First-principles data

Crystal  Space group  System  Theory  Remark  Result
Al$_{24}$RuB$_7$N$_{32}$  P1  -  DFT (r2SCAN)  -  calculated density 3.41 g/cm³; formation energy ΔE$_{cp}$ relative to the most competing phases 236 meV per atom; cohesive energy of the solid 5.81 eV atom⁻¹
La7TeI12  R-3  -  r2SCAN+rVV10  -  elastic shear modulus 12 GPa; Young modulus 30 GPa
Ti$_5$Se$_4$  I4/m  (110)-oriented surface  DFT (r2SCAN)  -  r2SCAN molecular adsorption energy of H$_2$ -0.21 eV
Mg$_4$Mn$_5$Te$_3$O$_{18}$  P$\bar{1}$  -  hybrid DFT (HSE06)  -  calculated minimum direct band gap 3.01 eV; calculated density 4.97 g/cm³; formation energy ΔE$_{cp}$ relative to the most competing phases 16 meV per atom
Zn$_2$SnGeSb$_4$  I$\bar{4}$  -  derived from HSE06, and from the study of doping limits (r2SCAN, against HSE06's band edges)  -  energy span from the hole-doping limit to the electron-doping limit 0.84 eV
Zr$_5$Si$_3$N  P6$_3$/mcm  -  DFT (r2SCAN)  -  elastic shear modulus 109 GPa; Young modulus 265 GPa
Pd$_4$GeAs  Pnma  -  DFT (r2SCAN)  -  volume per atom 15.3 Å^3/atom
Ti3NbC2  R-3m  interstitial B  DFT (r2SCAN)  -  E$_b$ of one added B atom 1.36 eV; ΔV$_{rel}$(B_i) 7.5 Å3; total magnetic moment of the cell with one extra B atom relative to the pristine cell 0.00 Bohr magnetons
YRhSn  P$\bar{6}$2m  -  DFT (r2SCAN)  -  formation energy per atom -0.95 eV atom⁻¹
Sr$_4$Cu$_2$O$_7$  P2$_1$/c  -  DFT (r2SCAN)  -  volume per atom 13.8 Å^3/atom
MnAl$_5$  P$\bar{6}$2m  neutral V$_{\mathrm{Mn}}$  DFT (r2SCAN)  -  vacancy-induced Δμ$_{tot}$ 2 Bohr magnetons
ZrSnO$_4$  I4$_1$/a  (114)-oriented surface  r2SCAN+rVV10  -  surface formation energy 1.52 J m-2
ScNiBiO  P4/nmm  -  DFT (r2SCAN)  the magnetic order is undecided  magnetic moment 0.08 μB per atom
CaNi$_2$SiP  P4/nmm  (112)-oriented surface, no spin  DFT (r2SCAN)  -  surface formation energy 1.30 J m-2
Sc$_3$Ir$_5$Si$_2$  P4/mbm  (111)-oriented surface  DFT (r2SCAN)  -  work function 4.22 eV
YZr$_2$Sn  P4/mmm  -  DFT (r2SCAN)  -  magnetic moment 0.00 μB per atom